Simulation summary

formula, symmetry, system, functional, remark, result
Lu2CuO4, I4/mmm, -, PBEsol+DMFT, -, largest lasting moment of a d shell in the paramagnet 0.234 μB; largest instantaneous moment of a d shell 0.800 μB; mass enhancement of the quasiparticles 2.098
CdNiOS, P4/nmm, -, PBEsol+DMFT, -, largest lasting moment of a d shell in the paramagnet 1.715 μB; largest instantaneous moment of a d shell 1.787 μB
Ga4Mn, Im-3m, +1% biaxial strain in the (110) plane, PBEsol+DMFT, not the ground state, largest lasting moment of a d shell in the paramagnet 0.639 μB; largest instantaneous moment of a d shell 1.985 μB; mass enhancement of the quasiparticles 1.643
NiFe3Si4, R3, at 5 GPa, PBEsol+DMFT, -, largest lasting moment of a d shell in the paramagnet 0.392 μB; largest instantaneous moment of a d shell 1.630 μB; mass enhancement of the quasiparticles 1.499
InV3N, Cmcm, -, PBEsol+DMFT, -, largest lasting moment of a d shell in the paramagnet 0.271 μB; largest instantaneous moment of a d shell 1.885 μB; mass enhancement of the quasiparticles 1.384
Ga2PdPtZr2, P-6m2, -, PBEsol+DMFT, -, largest lasting moment of a d shell in the paramagnet 0.006 μB; largest instantaneous moment of a d shell 0.798 μB; mass enhancement of the quasiparticles 1.004
Mn6PtPd, Fm-3m, -, PBEsol+DMFT, -, largest lasting moment of a d shell in the paramagnet 1.530 μB; largest instantaneous moment of a d shell 2.529 μB; mass enhancement of the quasiparticles 3.292
MnPbZnMgO6, R3, -, PBEsol+DMFT, -, largest lasting moment of a d shell in the paramagnet 2.971 μB; largest instantaneous moment of a d shell 3.176 μB